{"formula": "AlIn5Sb6", "sg": "P31m, No. 157", "xc": "PBEsol0", "mixing enthalpy with respect to P63mc InSb and P63mc AlSb [meV/atom]": 1.050}